First-principles data

* TaSi (P213), (001) surface, 5.0 Å film: HSE06 computed E<sub>g</sub> 0.00 eV
* Ag4Cu (C2/m), (100) surface, 9.4 Å film: r2SCAN computed E<sub>g</sub> 0.00 eV